Computed values

HSE06 ΔSCF run on amorphous Al₂O₃ film on amorphous InGaZn₄O₇, O atom (bonded to 2 Al at 1.78 to 1.81 Å and 1 Zn at 2.20 Å; 4.1 Å from the defect's centre; 0.6 Å into the amorphous Al2O3 from the interface) at an O vacancy with 2 N in place of 2 O beside it (charge +3; spin moment 1 μB; 1.3 Å into the amorphous Al2O3 from the interface) in a stack (remark: atoms' shifts narrowly missed their lab check; one small model of the interface; the mean of any spin-split line; includes a wider rearrangement of the stack; atoms move off their sites) finished: E_B − ⟨E_B⟩ for O 1s (average taken inside the amorphous Al₂O₃ without the defect) = 0.48 eV
r²SCAN ΔSCF on HSE06 geometries run on amorphous HfO₂ film on amorphous InGaZnO₄, O atom (bonded to 1 H at 0.98 Å and 2 Ga at 1.86 to 1.90 Å; bonded to the added H; 4.2 Å into the amorphous InGaZnO4 from the interface) at a Ga vacancy with added 2 H (charge +2; spin moment 1 μB; 2.3 Å into the amorphous InGaZnO4 from the interface) in a stack (remark: atoms' shifts narrowly missed their lab check; one small model of the interface; the mean of any spin-split line; includes a wider rearrangement of the stack; atoms move off their sites) finished: E_B − ⟨E_B⟩ for O 1s (average taken inside the amorphous InGaZnO₄ without the defect) = 2.06 eV